According to LDA, TlSbSeTe [Pmm2] has a mean atomic volume of 28.1 Å^3/atom.

According to PET-OMat-S (machine-learned potential), LaBiIn2O6 [P-3m1] (-2.4% biaxial strain in the (0001) plane) has a mean atomic volume of 15.6 Å^3/atom.

According to GGA-PBEsol, NiCo3Si4 [R3] (-4.5% [1-100] uniaxial strain) has a mean atomic volume of 10.5 Å^3/atom.

At the r²SCAN level, VTiSi [R3m] (P = 12 GPa) shows a mean atomic volume of 14.5 Å^3/atom.